DFT results

Formula & System & Theory & Remark & ΔE of reaction with adsorbates at infinite separation [eV] \\
\hline
decomposition of adsorbed star-like C4 to adsorbed CCC and an adsorbed C atom over Al-terminated Al$_3$Ta(110) & star-C4: three bare carbon atoms around a fourth & RPBE//rev-vdW-DF2 & not checked against measurements & -0.47 \\
surface reaction CH$_3$C(CH$_2$)(CH$_3$)N_ads → CH$_3$C(CH$_2$)CH$_3$_ads + N_ads on single-crystal Mo(111) & - & RPBE//rev-vdW-DF2 & not checked against measurements & -0.64 \\